At the SevenNet-0 (machine-learned potential) level, EuScMn4P4 in P2/m, #10 (uniaxially strained by +2.4% along [010]) shows a strain energy of 3.049 meV per atom and an applied uniaxial stress (σ > 0 for tension) of 2.686 GPa.
According to PET-MAD-S 1.6 (machine-learned potential), scheelite-type CaMoO4 ((001) in-plane biaxial strain of -1.5%) has a strain energy of 3.373 meV per atom and a mean in-plane stress σ_∥ (positive = tensile) of -2.865 GPa.
At the SevenNet-0 (machine-learned potential) level, Co3NiC2 in Pm, #6 ((001) in-plane biaxial strain of +1.2%) shows a strain energy of 1.826 meV per atom and a mean in-plane stress σ_∥ (positive = tensile) of 2.601 GPa.
According to SevenNet-0 (machine-learned potential), CaTl2Si2 in P4mm, #99 ((110) in-plane biaxial strain of +1%) has a strain energy of 1.013 meV per atom and a mean in-plane stress σ_∥ (positive = tensile) of 0.534 GPa.
At the GFN1-xTB (tight binding) level, In5GaN6 in P3m1 (-1% uniaxial strain along [0001]) shows a strain energy of 0.577 meV per atom and an applied uniaxial stress (σ > 0 for tension) of -1.104 GPa.
At the rigid-ion Morse (force field) level, SnGeO4 in Pmn21, #31 (uniaxially strained by +1% along [100]) shows a strain energy of 1.158 meV per atom and an applied uniaxial stress (σ > 0 for tension) of 3.480 GPa.
At the DFT-PBEsol level, cubic LaAlO3 in Pm-3m (+0.8% biaxial strain in the (001) plane) shows a strain energy of 1.518 meV per atom and a mean in-plane stress σ_∥ (positive = tensile) of 3.074 GPa.
At the PBE+D3 level, zinc-blende ZnS (+3% (001) biaxial strain, out-of-plane dimension fixed) shows a strain energy of 18.48 meV per atom and a mean in-plane stress σ_∥ (positive = tensile) of 4.476 GPa.
At the DFT-PBEsol level, Mg3Al2N4 in C2/c, #15 ((010) in-plane biaxial strain of -1.5%) shows a strain energy of 2.340 meV per atom and a mean in-plane stress σ_∥ (positive = tensile) of -2.248 GPa.
At the MACE-MPA-0 (machine-learned potential) level, a sheet of NbZrS2Te2 (-1.2% biaxial strain in its plane) shows a strain energy of 2.498 meV per atom and an average in-plane stress (tensile positive) of -0.911 N/m.
According to PBE+D3(BJ), SbSeI in Pnma (-1.2% biaxial strain in the (100) plane) has a strain energy of 1.555 meV per atom and a mean in-plane stress σ_∥ (positive = tensile) of -0.671 GPa.
At the DFT-PBE level, Ba3ZrTi2O9 in Pmm2, #25 ((001) in-plane biaxial strain of +2.4%) shows a strain energy of 13.20 meV per atom and a mean in-plane stress σ_∥ (positive = tensile) of 6.297 GPa.
According to PET-MAD-S 1.6 (machine-learned potential), WC-type MoP ((0001) in-plane biaxial strain of +1.2%) has a strain energy of 4.409 meV per atom and a mean in-plane stress σ_∥ (positive = tensile) of 4.071 GPa.
According to rigid-ion Morse (force field), hexagonal GeO2 (+3% (0001) biaxial strain, out-of-plane dimension fixed) (remark: doubtful) has a strain energy of 7.608 meV per atom and a mean in-plane stress σ_∥ (positive = tensile) of 3.793 GPa.
At the CHGNet 0.3.0 (machine-learned potential) level, Ta4MoWCo2 in P4/mmm, #123 (+2.25% (110) biaxial strain, out-of-plane dimension fixed) shows a strain energy of 19.18 meV per atom and a mean in-plane stress σ_∥ (positive = tensile) of 8.150 GPa.
At the MACE-MPA-0 (machine-learned potential) level, Mg2GeSnN4 in Pc, #7 ((001) in-plane biaxial strain of -1%) shows a strain energy of 1.896 meV per atom and a mean in-plane stress σ_∥ (positive = tensile) of -2.296 GPa.
At the MACE-MPA-0+D3(BJ) (machine-learned potential) level, Td-TaIrTe4 ((001) in-plane biaxial strain of +1%) shows a strain energy of 2.179 meV per atom and a mean in-plane stress σ_∥ (positive = tensile) of 1.344 GPa.
According to PET-OMAD-S (machine-learned potential), BaMgC2O6 in R-3m, #166 ((10-10) in-plane biaxial strain of +1.5%) has a strain energy of 2.312 meV per atom and a mean in-plane stress σ_∥ (positive = tensile) of 1.979 GPa.
At the DFT-PBEsol level, theta-Al2O3 (uniaxially strained by -2.4% along [001]) shows a strain energy of 5.139 meV per atom and an applied uniaxial stress (σ > 0 for tension) of -7.067 GPa.
At the CHGNet 0.3.0 (machine-learned potential) level, K2AgFeF6 in Fm-3m, #225 (uniaxially strained by +2% along [111]) (remark: not the ground state) shows a strain energy of 0.038 meV per atom and an applied uniaxial stress (σ > 0 for tension) of -0.013 GPa.
According to rigid-ion Morse (force field), SrCaZrTiO6 in P-42c, #112 (uniaxially strained by +1% along [001]) has a strain energy of 1.211 meV per atom and an applied uniaxial stress (σ > 0 for tension) of 2.991 GPa.
According to MACE-MPA-0 (machine-learned potential), In2GaAlO6 in P-6m2 (-4.5% biaxial strain in the (0001) plane, other dimensions held) has a strain energy of 65.89 meV per atom and a mean in-plane stress σ_∥ (positive = tensile) of -22.68 GPa.
At the SevenNet-l3i5 (machine-learned potential) level, an isolated sheet of WMoS4 (ε_biax = -0.5% in plane) shows a strain energy of 0.773 meV per atom and an average in-plane stress (tensile positive) of -0.852 N/m.
According to DFT-PBE, WZ GaAs ((0001) in-plane biaxial strain of -3%) has a strain energy of 22.02 meV per atom and a mean in-plane stress σ_∥ (positive = tensile) of -5.097 GPa.
At the DFT-r2SCAN level, W3GeSi5 in Cm, #8 ([010] axis strained by +3%, remaining dimensions unchanged) shows a strain energy of 16.94 meV per atom and an applied uniaxial stress (σ > 0 for tension) of 12.87 GPa.
According to SevenNet-l3i5+D3(BJ) (machine-learned potential), In4Te2SeS in P3m1, #156 ((0001) in-plane biaxial strain of -3%) has a strain energy of 10.43 meV per atom and a mean in-plane stress σ_∥ (positive = tensile) of -1.756 GPa.
According to GFN1-xTB (tight binding), Ge3Si5 in Cm, #8 (uniaxially strained by +2% along [100]) has a strain energy of 3.309 meV per atom and an applied uniaxial stress (σ > 0 for tension) of 2.332 GPa.
According to DFT-PBEsol, alpha-LiAlO2 ((0001) in-plane biaxial strain of +2.4%) has a strain energy of 12.94 meV per atom and a mean in-plane stress σ_∥ (positive = tensile) of 10.74 GPa.
At the Tersoff (force field) level, 4H-SiC in P63mc (-2% uniaxial strain along [11-20]) shows a strain energy of 5.883 meV per atom and an applied uniaxial stress (σ > 0 for tension) of -9.087 GPa.
According to DFT-PBE, AlPO4 in P21, #4 ((010) in-plane biaxial strain of +3%) has a strain energy of 4.555 meV per atom and a mean in-plane stress σ_∥ (positive = tensile) of 1.593 GPa.
According to PET-MAD-S 1.6 (machine-learned potential), W5Ge3 in P63/mcm, #193 ((0001) in-plane biaxial strain of +1.5%) has a strain energy of 9.583 meV per atom and a mean in-plane stress σ_∥ (positive = tensile) of 6.522 GPa.
According to PBE+D3, β-Si3N4 in P63/m, #176 ((0001) in-plane biaxial strain of -1.6%) has a strain energy of 9.290 meV per atom and a mean in-plane stress σ_∥ (positive = tensile) of -8.968 GPa.